Computed values

gaseous Nb(O)H, name: hydridooxoniobium
functional: r2SCAN-D4//ωB97X-D3(BJ)
remark: the singlet is spin-contaminated, so the true gap is probably about twice this
electronic energy difference (singlet minus triplet): 0.22 eV

low-density amorphous InGaZnO4 (4.75 g/cm³), O atom (bonded to 3 In and 1 Zn; 3.35 Å from the defect) at an O vacancy (charge +2; the missing O was bonded to 2 In and 1 Zn; nearest metals In at 2.2 Å, Zn at 2.3 Å, In at 2.4 Å, Ga at 3.2 Å and In at 3.5 Å)
functional: HSE06 on r2SCAN geometries
remark: such values missed their lab check; a learned potential made the glass; includes a lasting rearrangement of the glass
¹⁷O quadrupole coupling C_Q (eQV_zz/h): -2.50 MHz

neutral Se atom interacting with a neutral Sn atom in vacuum, lowest electronic state found, relative to the separate atoms
functional: scalar-relativistic r2SCAN
remark: not checked against measurements
interaction energy at a separation of 2.2 Å: -4.500 eV

WSi2 (tungsten silicide) (I4/mmm, No. 139), C11b structure, in uniaxial strain normal to (001), lateral lattice held
functional: r²SCAN
length of the most stretched W–Si bond at 0% tensile strain: 2.612 Å
length of the most stretched W–Si bond at 1.2% tensile strain: 2.645 Å
length of the most stretched W–Si bond at 3% tensile strain: 2.697 Å
length of the most stretched W–Si bond at 6% tensile strain: 2.787 Å
length of the most stretched W–Si bond at 9% tensile strain: 2.883 Å

surface reaction AlH(CH3)2Cl_ads + Cu_ads → Al(CH3)2Cl_ads + CuH_ads on Al-terminated θ-CuAl2(001)
functional: harmonic transition-state theory on optB88-vdW//rev-vdW-DF2
remark: the same calculation in rev-vdW-DF2 missed its lab check on barriers; an adsorbate has partly split; the surface itself rearranges
base-10 logarithm of the per-site forward rate constant in s⁻¹ at 200 °C and unit coverages: 8.0
base-10 logarithm of the per-site forward rate constant in s⁻¹ at 300 °C and unit coverages: 9.0
base-10 logarithm of the per-site forward rate constant in s⁻¹ at 400 °C and unit coverages: 9.6

amorphous In-Ga-Zn-O (In:Ga:Zn = 2:1:3), In atom (neighbours O at 2.05, 2.13, 2.20 and 2.20 Å; nearest metal Zn at 3.18 Å; 3.45 Å from the defect) with the most spin in its sphere at an O vacancy holding one H (charge 0; as H on metal; the missing O was bonded to 2 In and 1 Zn; nearest metals Zn at 1.8 Å, In at 2.1 Å, In at 2.3 Å, In at 3.4 Å and Zn at 3.4 Å)
functional: r²SCAN
remark: a learned potential made the glass; it may ionize in a larger cell; this form is never the stable one in HSE06
integrated s spin density within the atom's PAW sphere: 0.054 electrons
p-projected spin density integrated over the atomic PAW sphere: 0.051 electrons
spin-up minus spin-down d occupation in the atom's PAW sphere: 0.012 electrons

beta-Ga2O3 (C2/m), Zn on Ga's site next to interstitial H, charge 0, on the Ga site with 4 O at 1.84 to 1.87 Å
functional: r²SCAN
remark: such values missed their lab check, which had only other elements
ΔE_B(Ga 2p) w.r.t. perfect bulk (initial-state approx., 1 atom, 2.5 Å from defect center): 0.30 eV
ΔE_B(Ga 2p) w.r.t. perfect bulk (initial-state approx., 1 atom, 2.8 Å from defect center): 0.22 eV
ΔE_B(Ga 2p) w.r.t. perfect bulk (initial-state approx., 1 atom, 2.9 Å from defect center): 0.05 eV
ΔE_B(Ga 2p) w.r.t. perfect bulk (initial-state approx., 1 atom, 3.0 Å from defect center): 0.18 eV
ΔE_B(Ga 2p) w.r.t. perfect bulk (initial-state approx., 1 atom, 3.7 Å from defect center): 0.21 eV
ΔE_B(Ga 2p) w.r.t. perfect bulk (initial-state approx., 1 atom, 3.8 Å from defect center): -0.24 eV

Si-N bond scission by aqueous H3PO4 in Si(NH2)3-NHSi(NH2)3 (a model cluster for Si3N4), 3 further explicit waters, etchant at 1 mol/L, associative path
functional: PBE0-D3(BJ)/SMD//B3LYP-D4
remark: this method missed its lab check
G_rel of the product complex (25 °C, reference: infinitely separated reactants): -122.2 kJ/mol

aqueous cleavage of the Si-Si bond of Si(OH)-Si under the dimer of a nine-atom cage cut from Si(100) and capped with H (a cluster model of silicon) by HF, 3 further explicit waters, etchant at 1 mol/L, associative path
functional: ωB97M-V/SMD//B3LYP-D4
remark: this method missed its lab check; in ωB97M-V/SMD it lies below a neighboring minimum, so is no barrier from that side
ΔG‡(TS1) relative to separated reactants (Si–F formation + 2 H transfers, 25 °C): 53.2 kJ/mol

interstitial H in amorphous Ga-Zn oxide (Ga:Zn = 1:1), 162-atom sample no. 1
functional: DD-PBE0 + transition-state theory with r2SCAN prefactors
remark: a learned potential made the glass; the activation energy is too high, to judge by measurements
trap-limited defect diffusivity at 100 °C as log10(D in cm²/s), E_F at the CBM, trapping in charge state -1: -31.5
trap-limited defect diffusivity at 200 °C as log10(D in cm²/s), E_F at the CBM, trapping in charge state -1: -24.9
trap-limited defect diffusivity at 300 °C as log10(D in cm²/s), E_F at the CBM, trapping in charge state -1: -20.6
trap-limited defect diffusivity at 400 °C as log10(D in cm²/s), E_F at the CBM, trapping in charge state -1: -17.5

antipolar orthorhombic (Pbca) Hf0.5Zr0.5O2 with Ca on 3.12% of the cation sites and compensating vacancies on 1.56% of the O sites, stress-free, one quasi-random Zr16Hf15CaO63 cell
functional: HSE06 on r2SCAN+rVV10 geometries
remark: not checked against measurements
HOMO energy relative to the polar Pca2_1 phase, anion-aligned: -0.11 eV
conduction band edge relative to that of the polar Pca21 phase, with levels aligned at the anions: 0.21 eV

fluorinated rutile SnO2(110), with 4.7 terminal F and 4.7 bridging F per nm², band of the Sn-F stretch of F bonded to Sn (6 modes per cell), 1.3 nm² cell
functional: rev-vdW-DF2
remark: such values missed their lab check in r2SCAN+rVV10
harmonic vibrational frequency (intensity-weighted average): 623 1/cm

loss of one Cl atom from adsorbed Al(C2H5)3Cl to the surface, forming Al(C2H5)3* and Cl*, on Al-terminated Al3Ta(110)
functional: RPBE//rev-vdW-DF2
remark: this method puts whole depositions too far uphill
energy of reaction with all species adsorbed separately: 0.09 eV

gaseous InHI, name: hydridoiodoindium
functional: B2GP-PLYP-D3(BJ)//ωB97X-D3(BJ)
remark: not checked against measurements; probably a little low, as the bonds to iodine come out too short
vertical electron affinity (VEA): 1.70 eV
vertical detachment energy of the anion: 2.54 eV

rutile TiO2 with 3 Ge for Ti in 8 formula units, one quasi-random cell, stress-free
functional: r2SCAN+rVV10
remark: not checked against measurements
ΔE relative to 0.625 TiO2 (rutile) + 0.375 GeO2 (rutile): 63.7 meV per formula unit

clean TiN(100), inhibitor layer of HCOOH (bound by HCOOH → CHO2* + ½ H2), 1.78 nm² cell
functional: rev-vdW-DF2//r2SCAN+rVV10
remark: r2SCAN+rVV10 missed its lab check on layers' densities and losses; its electronic state is in doubt
stepwise reaction energy per added molecule for a coverage increase from 3.9 to 4.5 molecules/nm²: -2.18 eV
stepwise reaction energy per added molecule for a coverage increase from 4.5 to 5 molecules/nm²: -2.16 eV
stepwise reaction energy per added molecule for a coverage increase from 5 to 5.6 molecules/nm²: -2.05 eV
stepwise reaction energy per added molecule for a coverage increase from 5.6 to 6.2 molecules/nm²: 0.01 eV

Si (Fd-3m) with Sn on 3.12% of the Si sites (1.5×10²¹ cm⁻³), periodic array of neutral dopants, at the undoped r2SCAN lattice
functional: r²SCAN
remark: not checked against measurements
calculated strain-only band gap change ΔE_g on doping: 0.032 eV

CrB-type YGe, r2SCAN structure, axes c < a < b
functional: r2SCAN + Boltzmann transport with a constant mean free path
remark: this method missed its lab check; so anisotropic that a polycrystal's value can lie far from the mean
single-band carrier concentration at 295 K from the absolute value of the mean R_H: 2.56 ×10²² cm⁻³
ratio of Hall mobility to mean free path (in nm) at 295 K: 1.33 cm2/V·s

H-adsorbed Ge(100) (θ = 1.6 H/nm², clean starting surface: p(2×2), buckled dimers), 1.28 nm² cell
functional: HSE06//r2SCAN+rVV10
remark: r2SCAN+rVV10 missed its lab check on level shifts
valence band maximum of the slab relative to vacuum: -5.08 eV
vacuum-aligned CBM energy of the slab: -4.26 eV

Ga atom dissolved interstitially in amorphous Al2O3, charge +2, mean over cells' lowest sites
functional: r²SCAN
remark: this method missed its lab check; a learned potential made the glass
shortest Ga–X distance (X = any atom): 1.90 Å

substitutional Ru on the Mo site in freestanding 2H-MoS2 monolayer
functional: HSE
remark: such sites, shapes and spins missed their lab check
net spin magnetic moment (q = 0): 0.0 μ_B
shortest Ru–S bond length, charge state 0: 2.30 Å
Bader charge of the Ru atom in charge state 0: 0.56 e
net spin magnetic moment (q = -1): 1 μ_B
shortest Ru–S bond length, charge state -1: 2.31 Å
Bader charge of the Ru atom in charge state -1: 0.60 e

HfZrO4 (P21), Ce on Zr's site, an ordered alloy
functional: HSE
remark: less sure for a partly filled d or f shell; the host's gap may be too narrow; not checked against measurements
acceptor ionization energy (0/-1): 3.47 eV
E_CBM - E(0/-1): 2.28 eV

RuAl (ruthenium monoaluminide) (Pm-3m, No. 221), step along [011] on the Al-terminated (100) surface, unreconstructed, one layer high, from the vicinal (6 -1 1) surface with terraces 12.6 Å wide, third lowest-energy edge termination in PBEsol at midway chemical potentials, whose least coordinated atom is Al with 7 neighbours, with 1 fewer Al atom per period than the crystal and its terraces would have
functional: RPBE on rescaled PBEsol geometries
remark: such dipoles came out smaller than the few measured ones
step dipole per period along the edge (positive values lower the work function): -0.883 D

the reaction Rh(Me-amd)(CO)2(g) → Rh(s) + CH3NCCH2(g) + HCN(g) + 2 CO(g) + 3/2 H2(g), Me-amd: N,N'-dimethylacetamidinate
functional: RPBE//rev-vdW-DF2
remark: this method missed its lab check, putting depositions too far uphill
reaction energy (electronic): 4.19 eV
free energy change of the reaction at 200 °C, 1 bar of each gas: 0.57 eV
free energy change of the reaction at 300 °C, 1 bar of each gas: -0.06 eV
free energy change of the reaction at 400 °C, 1 bar of each gas: -0.70 eV

a 5-layer stack of BN in Ab Bc Cb Ac Cb stacking, sites lettered from the bottom, anions in capitals
functional: r2SCAN+rVV10
remark: not checked against measurements
conduction band minimum at M relative to the top vacuum level: -1.243 eV
share of the CBM partial charge density in layer 1 from the bottom: 8 %
share of the CBM partial charge density in layer 2 from the bottom: 37 %
share of the CBM partial charge density in layer 3 from the bottom: 39 %
share of the CBM partial charge density in layer 4 from the bottom: 14 %
share of the CBM partial charge density in layer 5 from the bottom: 2 %

methylated a-SiO2 (SiOCH model) with 2.8 Si-CH3 and 1.4 OH per nm², tricarbonyl(trimethylenemethane)ruthenium adsorbed on a full inhibitor layer of 1,3-dimethylimidazol-2-ylidene (bound by IMe + H* → C5H9N2*; 0.7 per nm²), 1.45 nm² cell
functional: transition-state theory on optB88-vdW//r2SCAN+rVV10
remark: not checked against measurements; one patch of a glass that a learned potential made; the slab may have a lower form; with estimated vibrations
log10 of the rate coefficient for molecular desorption in s⁻¹ at 150 °C: 10.6
log10 of the rate coefficient for molecular desorption in s⁻¹ at 250 °C: 12.0
log10 of the rate coefficient for molecular desorption in s⁻¹ at 350 °C: 12.9

gaseous Bi(NH2)2, name: diamidobismuth
functional: ωB97X-D3(BJ)
centre-to-ligand Bi–N distance: 2.123 Å
bond angle ∠(N–Bi–N): 88 degrees

bare Cu(111) slab, reaction benzotriazole → C6H4N3* + H* (by N-H scission), 0.88 nm² cell
functional: r2SCAN+rVV10
d_TS(N–H) of the bond cleaved in the reaction: 1.43 Å
lower limit of the transition-state imaginary frequency: 1295 1/cm
ZPE correction to the transition-state energy, relative to the separated reactants: -0.22 eV

gas-phase reaction Ti(MeCp)(OtBu)3 → Ti(MeCp)(OH)(OtBu)2 + Me2C=CH2
functional: transition-state theory on ωB97M(2)//PBE0-D3(BJ)
remark: not checked against measurements
log10 of the high-pressure-limit rate constant in s⁻¹ at 200 °C: -11.7
log10 of the high-pressure-limit rate constant in s⁻¹ at 300 °C: -7.2
log10 of the high-pressure-limit rate constant in s⁻¹ at 400 °C: -4.1

SiH2Cl2(ads) on bare monoclinic-phase ZrO2(-111), coverage 0.75 per nm², reacted: split into SiH2Cl (on O and Zr) and Cl (on Zr), 1 Si-Cl bond opened
functional: RPBE-D3//r2SCAN+rVV10
remark: not checked against measurements; other products may be lower
energy change on reactive adsorption of the gas-phase molecule (negative if exothermic): -2.04 eV

HfCo2Si2 (I4/mmm, No. 139), r2SCAN structure
functional: PBEsol + Boltzmann transport with a constant mean free path
remark: not checked against measurements
orbital MR (B ⊥ I, Bλ = 100 T nm, three-axis average): 0.91 %
orbital MR (B ⊥ I, Bλ = 1000 T nm, three-axis average): 30 %
orbital contribution to the longitudinal magnetoresistance at Bλ = 100 T nm, averaged over x, y and z: 0.39 %
orbital contribution to the longitudinal magnetoresistance at Bλ = 1000 T nm, averaged over x, y and z: 9.1 %

MoF5 adsorbate on a Mo/Si-terminated (110) slab of tetragonal MoSi2
functional: rev-vdW-DF2
ΔZPE of adsorption: 0.02 eV
q_ads (Bader): -1.27 e
Δφ on adsorption at 1.25 nm² per adsorbate: 1.37 eV
highest harmonic vibrational frequency of the adsorbate: 605 1/cm